Task: estimate the DFT-PBEsol result for Fe2Ni3Cu (space group P4/mmm).
Answer: formation energy per atom 0.0 eV per atom

Q: What does MACE-MPA-0 (machine-learned potential) give for Na3Ba2CaP2Sb (space group Amm2)?
A: The arithmetic mean of the Voigt and Reuss shear moduli is 21.63 GPa, the Young's modulus (Voigt–Reuss–Hill average) is 53.35 GPa, the largest normal-mode wavenumber at the simulation cell's Brillouin-zone center is 210.0 cm^-1, the mixing energy relative to Na3Ba3P2Sb and Na3Ca3P2Sb in the P-62m structure is 6.135 meV/atom, the Poisson's ratio ν_H in the Hill approximation is 0.234 and the isotropic aggregate V_P is 4.123 km/s.

Task: estimate the DFT-r2SCAN result for Ba2CrSbO6 (space group Fm-3m).
Answer: maximum local spin moment 2.579 μB

Q: What does PBEsol+DMFT give for ordered AuNiAs0.5P0.5 (space group P4mm)?
A: The largest screened d-shell local moment in the paramagnetic phase is 0.074 μB, the max. instantaneous d moment is 0.993 μB and the quasiparticle mass enhancement is 1.199.